DFT results

At the AM05 level, cubic Cr3 Ga4 Mn4 Mo4 W1 (P-43m) (remark: doubtful: it includes the strain energy of another functional's geometry) shows a formation energy of 0.03 eV atom⁻¹.
According to TPSSh, tetragonal As4 Cd1 Ga2 Sn1 (I-42m) has a computed minimum direct band gap of 0.422 eV.
At the LAK level, TaFe6In (P4/mmm) shows a net spin moment of 1.73 Bohr magnetons per atom.
According to PBEsol, trigonal ordered In0.5Ga0.5P (P3m1) (-1.5% biaxial strain in the (0001) plane) has an atomic volume of 22.2 Å³ per atom.
At the PBEsol level, L12 AlCo3 shows an electronic DOS in a window of about ±0.2 eV centered on the Fermi energy of 1.599 states/eV per atom, an average Fermi velocity of 1.572 10⁵ m/s, a spin polarisation near the Fermi level of -76.39 %, a maximum atom-resolved spin moment of 1.288 μ_B, an E_MCA (positive: easy axis, negative: easy plane) of 0.000 meV atom⁻¹ and a uniaxial magnetocrystalline anisotropy constant K_u (positive for easy axis) of 0.000 MJ/m³.
At the PBEsol level, monoclinic Ge3 Mg2 (C2/m) shows an atomic volume of 19.0 Å³ per atom.
At the PBEsol level, monoclinic Ni1 Se4 W1 (P2/c) shows an electronic DOS in a window of about ±0.4 eV centered on the Fermi energy of 0.626 states/eV per atom.
At the MACE-MPA-0 (machine-learned potential) level, tetragonal Cr1 Mo1 O8 Sm2 (I-4m2) (+1.5% uniaxial strain along [001]) shows an atomic volume of 15.4 Å³ per atom.